With sX-LDA, we obtain for Cs2SiF6 (Fm-3m) (+1% biaxial strain in the (111) plane) a calculated smallest direct gap of 9.248 eV. With PBEsol0, we obtain for CuLa$_{3}$Se$_{7}$Sn (P6$_{3}$) ((0001)-plane biaxial strain: +1%) a calculated smallest direct gap of 3.044 eV. Experimentally, CuGaS2 (chalcopyrite, I-42d) has a band gap of 2.5 eV (298 K, direct). Calculations on CuGaS$_{2}$ (R$\bar{3}$m) with mBEEF yield a calculated smallest direct gap of 1.757 eV. As measured, Se2W (2H, P63/mmc) at ambient pressure has a smallest direct gap of 1.78 eV (single crystal, 117 K, A exciton series limit, n = 2 to 5, thickness above 200 nm, exciton absorption series). Calculations on Se$_{2}$W (P$\bar{6}$m2) (P = 2 GPa) with r2SCAN meta-GGA yield a calculated smallest direct gap of 1.847 eV.